With PBE+rVV10L, we obtain for Re1 S4 W1 in P-6m2 an average volume per atom of 18.1 Å^3/atom.
With PET-OMAD-S+D3(BJ) (machine-learned potential), we obtain for In1 O6 Sc3 in R3 (ε<sub>biax</sub> = +2% in the (0001) plane, all other strains zero) an elastic strain energy of 13.08 meV/atom and a ⟨σ<sub>∥</sub>⟩ (tension positive) of 8.668 GPa.